At the LAK on r2SCAN geometries level, an In atom (bonded to 5 O; 3.04 Å from the defect) at interstitial H (charge +1; as a hydroxyl; nearest metals In at 2.6 Å, In at 2.7 Å, In at 2.8 Å, In at 2.9 Å and In at 3.0 Å) in amorphous In-Zn oxide (In:Zn = 5:1) (remark: such values missed their lab check, which had only other elements; a learned potential made the glass) shows a quadrupole coupling C_Q of ¹¹⁵In of 168 MHz. At the RPBE level, the Mo vacancy on Si-terminated C11b MoSi2(101) (ideal cut, lowest-energy termination) (remark: the same calculation in r2SCAN missed its lab check on pure metals' adatoms; its lowest form is Si vacancy plus Si on Mo's site; a lower path may exist; may depend on the cell's size; may not be converged with the cell's size; uses lower magnetic states in which it wasn't relaxed; this ideal face wouldn't be stable in equilibrium) shows a migration barrier (along [010]) of 2.40 eV, an activation energy of diffusion, formation plus migration (along [010], stoichiometric crystal at 300 °C) of 3.00 eV, a migration barrier counted from the lowest metastable state on its path (along [010]) of 2.36 eV, a saddle-point energy relative to the unreconstructed defect (along [010]) of 2.06 eV, a migration barrier (across [010]) of 3.65 eV and an activation energy of diffusion, formation plus migration (across [010], stoichiometric crystal at 300 °C) of 4.25 eV. At the PBEsol on r2SCAN geometries level, vacancy-mediated aluminum self-diffusion in platinum dialuminide [Fm-3m] (self-diffusion, rich limits set by the pure elements or spontaneous vacancies, ignoring other compounds) (remark: the same calculation in r2SCAN missed its lab check; diffusion in real samples may be far faster) shows an activation energy of diffusion with equilibrium vacancies (Pt-rich) of 2.16 eV and an activation energy of diffusion with equilibrium vacancies (Al-rich) of 3.46 eV. At the HISS level, H-decorated Ti_Si near the interface of a HfO2/SiO2 stack on Si0.75Ge0.25(001) strained to the Si lattice (3.2 Å into the Si0.75Ge0.25 from interface 1, the upper (001) face of Si0.75Ge0.25 against SiO2) (remark: one site in one model; not checked against measurements) shows a binding energy (positive if bound) relative to a free H atom (charge -1 before and after) of 2.03 eV, a binding energy (positive if bound) relative to a free H atom (Fermi level at mid-gap of Si0.75Ge0.25) of 2.03 eV and a binding energy (positive if bound) relative to a free H atom (Fermi level at the CBM of Si0.75Ge0.25) of 2.03 eV. According to PBEsol ΔSCF on HSE06 geometries, an O atom (bonded to 1 Si at 1.61 Å, 1 Hf at 2.17 Å and 1 Zr at 2.35 Å; 4.1 Å from the defect's centre; 0.1 Å into the amorphous SiO2 from the interface) at an O vacancy (charge +2; 3.0 Å into the orthorhombic Hf0.5Zr0.5O2 from the interface) in a stack of o-Hf0.5Zr0.5O2(100)/a-SiO2 heterostructure (remark: atoms' shifts narrowly missed their lab check; one small model of the interface; the alloy is an ordered stand-in; includes this model's interface dipole) has a core-level O 1s binding-energy shift (relative to the mean line inside the orthorhombic Hf0.5Zr0.5O2 without the defect) of 1.07 eV, an initial-state part of the O 1s shift (relative to the mean line inside the orthorhombic Hf0.5Zr0.5O2 without the defect) of 0.42 eV and a final-state (screening) part of the O 1s shift (relative to the mean line inside the orthorhombic Hf0.5Zr0.5O2 without the defect) of 0.65 eV. According to r2SCAN ΔSCF on HSE06 geometries, a Zn atom (bonded to 4 O at 1.90 to 2.05 Å; 3.6 Å from the defect's centre; 1.2 Å into the amorphous HfO2 from the interface) at an O vacancy (charge 0; 2.4 Å into the amorphous InGaZnO4 from the interface) in a stack of amorphous HfO2 on amorphous InGaZnO4 (remark: atoms' shifts narrowly missed their lab check; one small model of the interface; includes a wider rearrangement of the stack; atoms move off their sites) has a core-level Zn 2p binding-energy shift (relative to the same atom without the defect) of 0.12 eV. At the RPBE//r2SCAN+rVV10 level, the reaction Mg* + 2 HCl(g) + 2 N2H4(g) → Mg vacancy holding 2 H + MgCl2(N2H4)2(g) at a top Mg atom (originally bonded to 5 O) on clean MgO(100) (1.41 nm² cell) (remark: not checked against measurements) shows an overall reaction energy per atom removed of -1.16 eV. At the r²SCAN level, B on In's site next to interstitial H in zinc-blende InP [F-43m] (charge +1, C3v symmetry, local vibrational mode: the 7th highest of 10, mostly of atoms other than the defect's H and B, 2-fold degenerate, in a phonon gap) shows a share of the mode's kinetic energy (on a P 1.97 Å from the defect's B, the highest in share of 3 such) of 0.31, a share of the mode's kinetic energy (on a P 1.97 Å from the defect's B, the 2nd highest in share of 3 such) of 0.29 and a share of the mode's kinetic energy (on a P 1.97 Å from the defect's B, the 3rd highest in share of 3 such) of 0.26. According to HSE06 on r2SCAN geometries, a Ga atom (bonded to 4 O; 3.63 Å from the defect) at an O vacancy holding one H (charge +1; as H on metal; the missing O was bonded to 3 In and 1 Ga; nearest metals Ga at 1.9 Å, In at 2.3 Å, In at 2.6 Å, In at 2.7 Å and Ga at 3.6 Å) in amorphous In-Ga oxide (In:Ga = 1:1) (remark: such values missed their lab check; a learned potential made the glass) has a quadrupole coupling C_Q of ⁷¹Ga of 12.6 MHz. According to LAK on r2SCAN geometries, a Zn atom (bonded to 4 O; 3.94 Å from the defect) at an O vacancy (charge 0; the missing O was bonded to 2 In and 1 Ga; nearest metals Ga at 1.6 Å, In at 1.8 Å, In at 2.5 Å, In at 3.3 Å and In at 3.5 Å) in In-Ga-Zn oxide (amorphous, 4:1:1 metal atomic ratio) (remark: such values missed their lab check; a learned potential made the glass) has a quadrupole coupling C_Q of ⁶⁷Zn of 8.8 MHz. According to RPBE//r2SCAN+rVV10, the reaction 1/2 H2(g) → H(surface) on rearranged bare β-Si3N4(0001) after hydrogen adsorption to a coverage of 18.7 nm⁻² (1.50 nm² cell) (remark: not checked against measurements; a rebuilt layer, which a real surface needn't reach; its edge-sharing tetrahedra may be unusually reactive) has a mean reaction energy (from zero up to this coverage) of -0.58 eV and a mean reaction energy (from 12.0 per nm² up to this coverage) of 0.26 eV. At the level of a mean-field microkinetic model on optB88-vdW//rev-vdW-DF2 (worse than guessing on published processes), thermal ALD of ZrAl3 on Al-terminated D023-ZrAl3(110) from Zr(CH3O)(MeCp)2(CH3), then Al(C2H5)3 (doses: 10 Pa for 2 s then 100 Pa for 10 s, with 5 s purges) (remark: this model missed its lab check; the model has no sink for the precursor's carbon, so any that stays limits growth; no growth of ZrAl3, with solid C favoured; that may be false, as this functional puts deposition too far uphill) shows a net Al growth per cycle (200 °C) of 0.00 atoms/nm², a net Zr growth per cycle (200 °C) of 0.00 atoms/nm², a net Al growth per cycle (300 °C) of 0.00 atoms/nm², a net Zr growth per cycle (300 °C) of 0.00 atoms/nm², a net Al growth per cycle (400 °C) of 0.00 atoms/nm² and a net Zr growth per cycle (400 °C) of 0.00 atoms/nm².